DFT results

rev-vdW-DF2 run on Ir(211) with adsorbed SiHF (remark: some starts fell apart, so it may be short-lived) finished: shortest adsorbate-to-substrate Si–Ir bond distance = 2.38 Å, d(F–Si) in the adsorbate = 1.61 Å, d(Si–H) in the adsorbate = 1.49 Å